DFT results

Crystal  Symmetry  Functional  Remark  Result
H2 K1 O3 P1 S1  #8  r2SCAN  -  highest phonon frequency 2874 cm-1; highest longitudinal phonon frequency at gamma 2824 cm-1; mean phonon frequency 686 cm-1; Debye temperature of the mean phonon frequency 1317 K; widest phonon gap 1289 cm-1; zero point energy 127.7 meV/atom
La2CuFeO6  R-3  r2SCAN+U  may be too low, without LO-TO splitting  highest phonon frequency 633 cm-1